compound & functional & remark & result \\
\hline
hydrogen interstitial defect in a-In-La-O, In/La = 5/1 & DD-PBE0 & a learned potential made the glass; not checked against measurements; leaves out levels buried in the valence band; some of its traps are shallow in r2SCAN, and may ionise in a larger cell & site standard deviation of the occupied KS defect level for hydroxyl plus two trapped electrons at charge -1 0.33 eV \\
an O vacancy in amorphous In-W-Zn oxide (In:W:Zn = 3:1:2) & DD-PBE0 & a learned potential made the glass; leaves out levels buried in the valence band; some of its traps are shallow in r2SCAN, and may ionise in a larger cell & σ_sites of the occupied KS defect level, charge 0 0.54 eV \\